Simulation summary

At the r2SCAN meta-GGA level, Sc2In2AlN5 (R-3m) (at 4.5 GPa) shows a change in volume of -2.019 %. According to r2SCAN meta-GGA, Te (P3121) (at 0.5 gigapascals) has a change in volume of -3.312 %.